First-principles data

[HSE06] Fe4ZnGa (C2/m), (110) surface, 14.0 Å film (remark: doubtful: it includes the strain energy of another functional's geometry): γ_surf = 1.77 J/m²
[HSE06] KAsF6 (R-3m), (11-20) surface, 11.2 Å film: γ_surf = 0.07 J/m²
[PBEsol] tetragonal Cd4SnSe5 (I4/mmm, #139), (100) surface, 6.0 Å thick film: γ_surf = 0.63 J/m²
[HSE06] Cs5AuBr4 (I4/mmm), (110) surface, 14.4 Å film: γ_surf = 0.08 J/m²
[LDA] monoclinic MgZnGa (C2/m, #12), (110) surface, 11.1 Å thick film (remark: doubtful: it includes the strain energy of another functional's geometry): γ_surf = 1.10 J/m²
[r2SCAN+D3(BJ)] tetragonal YPdAs2 (P4/nmm, #129), (101) surface, 11.1 Å thick film (remark: doubtful: the cells may differ in a second way, such as a distortion that only some of them made, so their differences needn't come from the stated change): γ_surf = 1.20 J/m²
[LDA] hexagonal Zr2Ge (P-62m, #189), (10-10) surface, 12.8 Å thick film (remark: doubtful: it includes the strain energy of another functional's geometry): γ_surf = 2.10 J/m²
[optB88-vdW] monoclinic Ca3Pt4Si2 (C2/m, #12), (010) surface, 4.2 Å thick film (remark: doubtful: it includes the strain energy of another functional's geometry): γ_surf = 1.20 J/m²
[r2SCAN+D3(BJ)] Ba2Mg6In (C2/m), (100) surface, 5.3 Å film: γ_surf = 0.61 J/m²
[MS0] monoclinic Tl2WCl4Br2 (C2/m, #12), (001) surface, 11.4 Å thick film (remark: doubtful: it includes the strain energy of another functional's geometry): γ_surf = 0.06 J/m²
[r2SCAN] orthorhombic Ag2NiGaF8 (Cmmm, #65), (010) surface, 3.7 Å thick film: γ_surf = 0.21 J/m²
[LDA] trigonal SrAu2AgZn2 (P-3m1, #164), (10-10) surface, 15.4 Å thick film (remark: doubtful: it includes the strain energy of another functional's geometry): γ_surf = 1.19 J/m²
[r2SCAN] monoclinic TaPt2Se3Te3 (Cm, #8), (010) surface, 7.7 Å thick film: γ_surf = 0.48 J/m²
[PBEsol] orthorhombic Hf3TaNi2 (Fmm2, #42), (110) surface, 6.6 Å thick film: γ_surf = 2.37 J/m²
[HSE12s] TiVRuSn (F-43m), (110) surface, 6.7 Å film (remark: doubtful: it includes the strain energy of another functional's geometry): γ_surf = 2.13 J/m²
[LDA (VWN)] TaPd (P4/mmm), (110) surface, 7.9 Å film (remark: doubtful: it includes the strain energy of another functional's geometry): γ_surf = 2.83 J/m²
[SCAN+rVV10] Pt8Ge (I4/mmm), (100) surface, 4.1 Å film (remark: doubtful: it includes the strain energy of another functional's geometry): γ_surf = 2.50 J/m²
[LDA] Si2CGe (C2), (100) surface, 12.0 Å film (remark: doubtful: it includes the strain energy of another functional's geometry): γ_surf = 1.35 J/m²
[PET-OMat-S (machine-learned potential)] rhombohedral niobium sesquioxide (Nb2O3) (R-3, #148), (0001) surface, 9.6 Å thick film: γ_surf = 1.64 J/m²
[LDA] RuIr3 (P4/mmm), (110) surface, 5.7 Å film (remark: doubtful: it includes the strain energy of another functional's geometry): γ_surf = 3.98 J/m²
[SevenNet-l3i5 (machine-learned potential)] β-TaNO (P21/c, #14), (100) surface, 4.9 Å thick film (remark: doubtful): γ_surf = 1.05 J/m²
[PBEsol] trigonal RhPd (P-3m1, #164), (10-11) surface, 9.1 Å thick film: γ_surf = 2.32 J/m²
[PBEsol+D3] purple gold (AuAl2), (311) surface, 5.4 Å thick film (remark: doubtful: it includes the strain energy of another functional's geometry): γ_surf = 1.84 J/m²
[PBEsol] rhombohedral CaScSe2 (R-3m, #166), (11-20) surface, 7.9 Å thick film: γ_surf = 0.92 J/m²